MACE-MPA-0 (machine-learned potential) run on TiSiO₄ (titanium orthosilicate) in Pmn2₁, (100)-oriented surface, d_slab = 7.0 Å finished: surface energy σ = 1.6 J/m²
DFT-PBE run on RuB2-type osmium diboride, neutral point defect V(Os), 24-atom supercell finished: density of states within about 0.4 eV of the Fermi energy = 0.244 states/eV per atom
DFT-PBE run on FeB-type hafnium monosilicide, point defect Zr(Hf), sublattice concentration 1/16 finished: substitutional energy = -0.3 eV
DFT-PBEsol run on Ru₂Si₂Y in I4/mmm, neutral point defect Ruᵢ, 25-atom supercell, elemental reference states finished: ΔE_f = 2.9 eV
DFT-PBE run on InBi (indium bismuthide) in P4/nmm, (100)-oriented surface, d_slab = 9.9 Å finished: work function φ = 4.0 eV
rVV10 run on Cu₄Ga₃InO₈ in P2/m, neutral point defect V(Cu) (site 1 of 2), 32-atom supercell finished: M_tot per cell = 0.997 μ_B, maximum site-projected spin moment = 0.141 μ_B
r2SCAN+D3(BJ) run on MoSSe in P-3m1 finished: unit-cell edge length a = 3.238 Å, unit-cell parameter c = 12.75 Å
PET-OMAD-S+D3(BJ) (machine-learned potential) run on InGa3As4 in P3m1 finished: heat of formation = -0.2 eV per atom